Crystal  Case  Method  Remark  Log10 of the equilibrium fractional coverage by the intact molecule, ignoring reactions (250 °C)
methylated amorphous SiO2 (a model of SiOCH), with 2.8 Si-CH3 and 1.4 OH per nm²  Si2Cl6 adsorbed, 1.45 nm² cell, gas at 10 Pa  transition-state theory on optB88-vdW//r²SCAN+rVV10  not checked against measurements; one patch of a glass that a learned potential made; the slab may have a lower form  -6.6